DFT results

1. Ge-H bond cleavage in Ge(GeH3)2(SiH3)-H (SiGe cluster model) by aqueous HF2⁻, 1 M etchant, +3 explicit H2O, direct reaction, no adduct formed: LC-ωPBE-D3(BJ)/SMD//B3LYP-D4 (remark: this method missed its lab check) Gibbs free energy of association of the separated reactants into the reactant complex at 25 °C 25.9 kJ/mol, G(TS) − ΣG(isolated reactants) at 25 °C for Ge–F formation and Ge–H scission with H transfer 142.8 kJ/mol, free energy of the product complex with respect to the isolated reactants at 25 °C 38.1 kJ/mol
2. aqueous cleavage of the Si-O bond of SiH-O at a corner of the cage Si4O6, whose other corners bear H (a cluster model of hydrogen silsesquioxane) by HF2⁻, microsolvated by 3 extra waters, 1 mol/L etchant, associative route: r2SCAN-D4/SMD//B3LYP-D4 (remark: this method missed its lab check) Gibbs free energy of association of the separated reactants into the reactant complex at 25 °C 26.7 kJ/mol, ΔG(separated reactants → intermediate adduct) at 25 °C -1.8 kJ/mol, Gibbs energy at 25 °C of the second transition state, where the silicon–oxygen bond breaks, referenced to infinitely separated reactants 3.8 kJ/mol, free energy of the product complex with respect to the isolated reactants at 25 °C -80.4 kJ/mol
3. aqueous Sn(OH)3-OSn(OH)3 + HBr reaction (Sn–O cleavage, SnO2 cluster model), 3 extra explicit H2O, [preassociated etchant] = 1 M, via initial coordination of the entering group to the metal: ωB97M-V/SMD//B3LYP-D4 (remark: this method missed its lab check; includes the metal's uptake of water; the metal may hold too few waters; forms with a further bridge, which can be much lower, were left out) Gibbs free energy of association of the separated reactants into the reactant complex at 25 °C -89.9 kJ/mol, Gibbs energy of activation for TS1 measured from the separated reactants (Sn-Br formation and H transfer, 25 °C) -69.5 kJ/mol, ΔG(separated reactants → intermediate) at 25 °C, with the bond still intact and a new ligand other than water on the metal -133.4 kJ/mol, Gibbs energy at 25 °C of the second transition state, where the tin–oxygen bond breaks, referenced to infinitely separated reactants -84.4 kJ/mol, free energy of the product complex with respect to the isolated reactants at 25 °C -87.2 kJ/mol
4. the aqueous oxidation of the Si-Ge bond of Si(GeH3)2F-GeH3 (a cluster model of SiGe) by H2O2, 3 further explicit waters, etchant at 1 mol/L, multistep oxidation: ωB97M-V/SMD//B3LYP-D4 (remark: this method missed its lab check) Gibbs free energy of association of the separated reactants into the reactant complex at 25 °C 25.3 kJ/mol, ΔG(separated reactants → intermediate adduct) at 25 °C 53.3 kJ/mol, Gibbs free energy change from the free reactants to the second transition state (Ge–O bond forms as the Si–Ge and O–O bonds break) at 25 °C 89.3 kJ/mol, free energy of the product complex with respect to the isolated reactants at 25 °C -423.1 kJ/mol
5. Hf–O cleavage reaction Hf(OH)3–OSi(OH)3 + HF + H3O⁺ in water (hafnium silicate cluster model), 3 extra explicit H2O, [preassociated etchant] = 1 M, via initial coordination of the entering group to the metal: PBE0-D3(BJ)/SMD//B3LYP-D4 (remark: this method missed its lab check; includes the metal's uptake of water; the metal may hold too few waters; forms with a further bridge, which can be much lower, were left out) Gibbs free energy of association of the separated reactants into the reactant complex at 25 °C -73.8 kJ/mol, G_rel of the 1st TS (forming Hf–F bond, 25 °C, zero at separated reactants) -40.7 kJ/mol, G(first intermediate) − G(separated reactants) at 25 °C (intermediate with the bond intact and a new non-water group on the metal) -114.8 kJ/mol, G(TS2) − G(separated reactants) for H transfer at 25 °C -74.6 kJ/mol, ΔG(IM2) relative to isolated reactants (bond unbroken, new metal-bound group other than H₂O, T = 25 °C) -77.2 kJ/mol, Gibbs free energy of TS3 (Hf-O bond cleavage) relative to the separated reactants at 25 °C -47.8 kJ/mol
6. the aqueous oxidation of the Si-As bond of Si(OH)3-AsH2 (a cluster model of arsenic-doped silicon) by HO2⁻, 3 further explicit waters, etchant at 1 mol/L, multistep oxidation: PBE0-D3(BJ)/SMD//B3LYP-D4 (remark: this method missed its lab check) Gibbs free energy of association of the separated reactants into the reactant complex at 25 °C -20.4 kJ/mol, G_rel of the 1st TS (forming Si–O bond, 25 °C, zero at separated reactants) 22.8 kJ/mol, ΔG(separated reactants → intermediate adduct) at 25 °C 7.3 kJ/mol, relative free energy ΔG of transition state 2 (H transfer accompanying As–O formation and rupture of Si–As and O–O) at 25 °C with the separated reactants taken as zero 15.2 kJ/mol, free energy of the product complex with respect to the isolated reactants at 25 °C -382.0 kJ/mol
7. Si-H bond cleavage in Si(OSiH3)3-H (cluster model of Si native oxide) by aqueous OH⁻, microsolvated by 3 extra waters, 1 mol/L etchant, associative route: r2SCAN-D4/SMD//B3LYP-D4 (remark: this method missed its lab check) Gibbs free energy of association of the separated reactants into the reactant complex at 25 °C 36.0 kJ/mol, Gibbs energy of activation for TS1 measured from the separated reactants (Si-O formation and H transfer, 25 °C) 34.5 kJ/mol, free-energy difference at 25 °C (first intermediate, an adduct, minus separated reactants) 1.8 kJ/mol, Gibbs energy at 25 °C of the second transition state, where the silicon–hydrogen bond breaks, referenced to infinitely separated reactants 40.3 kJ/mol, Gibbs free energy change at 25 °C from the separated reactants to the second intermediate, with the bond broken and a new group bonded to the central atom 13.6 kJ/mol, free energy of the third transition state (2 hydrogen transfers) relative to the isolated reactants at 25 °C 10.1 kJ/mol
8. hydrolytic Hf–N bond cleavage with H3O⁺ in acidic aqueous solution (oxidised hafnium nitride surface modelled as a Hf(OH)3-NH2 cluster), hydrolysis reaction, 3 additional explicit waters, etchant concentration 1 mol/L: LC-ωPBE-D3(BJ)/SMD//B3LYP-D4 (remark: this method missed its lab check; includes the metal's uptake of water; the metal may hold too few waters) Gibbs free energy of association of the separated reactants into the reactant complex at 25 °C -142.7 kJ/mol, transition-state Gibbs energy with respect to the separated reactants (Hf–N scission, 25 °C) -89.9 kJ/mol, free energy of the product complex with respect to the isolated reactants at 25 °C -134.8 kJ/mol
9. aqueous-phase H2O2 oxidation of the SiH2F-SiH3 cluster model of Si at its Si-Si bond, microsolvated by 3 additional H2O, c(etchant) = 1 mol/L, oxidation in multiple steps: ωB97M-V/C-PCM//B3LYP-D4 (remark: this method missed its lab check) Gibbs free energy of association of the separated reactants into the reactant complex at 25 °C 22.9 kJ/mol, Gibbs free energy of the first transition state (Si-O bond formation and 2 H transfers) relative to the separated reactants at 25 °C 57.9 kJ/mol, ΔG(separated reactants → intermediate adduct) at 25 °C 50.0 kJ/mol, Gibbs energy of the second transition state relative to the separated reactants (2 Si-O bonds form, Si-Si breaks, O-O breaks and 2 H transfers, 25 °C) 98.5 kJ/mol, free energy of the product complex with respect to the isolated reactants at 25 °C -514.0 kJ/mol
10. the aqueous cleavage of the Si-N bond of Si(NH2)2(OH)-NH2 (a cluster model of silicon nitride) by F⁻, 3 further explicit waters, etchant at 1 mol/L, associative path: LC-ωPBE-D3(BJ)/SMD//B3LYP-D4 (remark: this method missed its lab check) Gibbs free energy of association of the separated reactants into the reactant complex at 25 °C 20.0 kJ/mol, G_rel of the 1st TS (forming Si–F bond, 25 °C, zero at separated reactants) 65.0 kJ/mol, free-energy difference at 25 °C (first intermediate, an adduct, minus separated reactants) 50.0 kJ/mol, G(TS2) − G(separated reactants) for H transfer at 25 °C 53.3 kJ/mol, ΔG(separated reactants → adduct Int2) at 25 °C 40.0 kJ/mol, Gibbs free energy of TS3 (Si-N bond cleavage and H transfer) relative to the separated reactants at 25 °C 48.2 kJ/mol
11. H3PO4-mediated Si–N bond breaking with H3O⁺ participation in the Si(NH2)2(OH)-NHSiH3 cluster model of SiN_x in aqueous media, associative reaction path, 1 M etchant as a preformed complex, 3 added explicit waters: PBE0-D3(BJ)/SMD//B3LYP-D4 (remark: this method missed its lab check) Gibbs free energy of association of the separated reactants into the reactant complex at 25 °C -44.2 kJ/mol, G_rel of the 1st TS (forming Si–O bond, 25 °C, zero at separated reactants) -36.0 kJ/mol, free-energy difference at 25 °C (first intermediate, an adduct, minus separated reactants) -101.1 kJ/mol, G(TS2) − G(separated reactants) for H transfer at 25 °C -59.7 kJ/mol, ΔG(separated reactants → adduct Int2) at 25 °C -74.3 kJ/mol, ΔG(TS3, H transfer) vs. separated reactants at 25 °C -63.7 kJ/mol
12. reaction Si(OH)3-OSiH3 + CH3COOH (aq, Si-O cleavage, SiO2 cluster model), microsolvated by 3 extra waters, 1 mol/L etchant, associative route: PBE0-D3(BJ)/SMD//B3LYP-D4 (remark: this method missed its lab check) Gibbs free energy of association of the separated reactants into the reactant complex at 25 °C 10.8 kJ/mol, G_rel of the 1st TS (forming Si–O bond, 25 °C, zero at separated reactants) 73.5 kJ/mol, ΔG(separated reactants → intermediate adduct) at 25 °C 68.1 kJ/mol, free energy of the product complex with respect to the isolated reactants at 25 °C 45.1 kJ/mol
13. reaction Ga(OH)2(H2O)-NHGa(OH)2(H2O) + CH3COOH (aq, Ga-N cleavage, GaN cluster model), 3 additional explicit water molecules, 1 M etchant, pathway in which the metal first binds the incoming group: ωB97M-V/SMD//B3LYP-D4 (remark: this method missed its lab check; includes the metal's uptake of water; the metal may hold too few waters; forms with a further bridge, which can be much lower, were left out) Gibbs free energy of association of the separated reactants into the reactant complex at 25 °C -4.6 kJ/mol, Gibbs energy of activation for TS1 measured from the separated reactants (Ga-O formation and H transfer, 25 °C) 9.0 kJ/mol, ΔG(separated reactants → intermediate) at 25 °C, with the bond still intact and a new ligand other than water on the metal -14.5 kJ/mol, Gibbs energy at 25 °C of the second transition state, where the gallium–nitrogen bond breaks, referenced to infinitely separated reactants 33.5 kJ/mol, free energy of the product complex with respect to the isolated reactants at 25 °C -29.9 kJ/mol
14. the aqueous cleavage of the Si-Cl bond of Si(SiH3)3-Cl (a cluster model of silicon after a halogen's etch) by NH3, 3 further explicit waters, etchant at 1 mol/L, associative path: ωB97M-V/C-PCM//B3LYP-D4 (remark: this method missed its lab check) Gibbs free energy of association of the separated reactants into the reactant complex at 25 °C 28.0 kJ/mol, G_rel of the 1st TS (forming Si–N bond, 25 °C, zero at separated reactants) 44.2 kJ/mol, ΔG(separated reactants → intermediate adduct) at 25 °C 1.8 kJ/mol
15. the aqueous cleavage of the Si-O bond of Si(CH3)-O at a corner of the cage Si4O6, whose other corners bear H (a cluster model of a low-k organosilicate) by H3PO4, 3 further explicit waters, etchant at 1 mol/L, associative path: PBE0-D3(BJ)/SMD//B3LYP-D4 (remark: this method missed its lab check) Gibbs free energy of association of the separated reactants into the reactant complex at 25 °C 24.9 kJ/mol, ΔG(separated reactants → intermediate adduct) at 25 °C 60.5 kJ/mol, G(TS2) − ΣG(isolated reactants) for Si–O bond breaking with 2 H transfers at 25 °C 67.9 kJ/mol, free energy of the product complex with respect to the isolated reactants at 25 °C -54.5 kJ/mol
16. aqueous cleavage of the P-O bond of PO(OH)2-OSi(OH)3 (a cluster model of phosphosilicate glass) by water (helped by H3PO4), microsolvated by 3 extra waters, 1 mol/L etchant, associative route: PBE0-D3(BJ)/SMD//B3LYP-D4 (remark: this method missed its lab check) Gibbs free energy of association of the separated reactants into the reactant complex at 25 °C -17.5 kJ/mol, Gibbs free energy of the first transition state (P-O bond formation and 2 H transfers) relative to the separated reactants at 25 °C 90.0 kJ/mol, ΔG(separated reactants → intermediate adduct) at 25 °C 77.2 kJ/mol, G(TS2) − ΣG(isolated reactants) for P–O bond breaking with 2 H transfers at 25 °C 91.0 kJ/mol, free energy of the product complex with respect to the isolated reactants at 25 °C -21.2 kJ/mol